Computed values

the dissociation of adsorbed CH3CH2CH into adsorbed CH3CH2C and adsorbed H on the Ru/Si-terminated (110) surface of CsCl-type RuSi was studied in rev-vdW-DF2 (remark: this method missed its lab check), where its activation energy (Ea) relative to the adsorbed reactant state equals 0.17 eV.

Disorder due to antisite defects in Al3Zr (I4/mmm) (tetragonal D0_23, chemical long-range order 0.74 (ordered: 1, random: 0), frozen lattice, mean over directions) was studied in r2SCAN + Kubo-Greenwood on PBEsol geometries (remark: not checked against measurements), where its residual electrical resistivity equals 149 μΩ cm.